r2SCAN gives BiFe2SbO8 (Immm, #71) (uniaxial strain ε = +0.8% along [100]) (remark: without LO-TO splitting) a highest optical phonon frequency at Γ of 703 cm⁻¹. r2SCAN predicts that In2RhY (Cmcm, #63) has a GH of 32.04 GPa, a modulus of elasticity (Hill average) of 86.53 GPa, a Poisson's ratio from the Hill-averaged bulk and shear moduli of 0.350, a longitudinal sound velocity vl (polycrystalline) of 4.149 km/s, a polycrystalline transverse sound velocity of 1.991 km/s and a θD from elastic constants of 239.1 K.